Computed values

We ran r2SCAN+rVV10 on a surface Ta atom (bonded to 10 Ta, and to O of the adsorbate; 0.1 Å above the adsorbate-free surface's top heavy atom; one of 4 alike) beside reacted H2O2 (split into 2 × OH (on Ta)) on adsorbate-free Ta(110) (surface concentration Γ = 0.81 nm⁻²) (remark: other products may be lower) and found that its shortest bond length Ta-Ta is 2.80 Å, its longest bond length Ta-Ta is 3.35 Å and its bond length Ta-O (to the adsorbate) is 2.24 Å.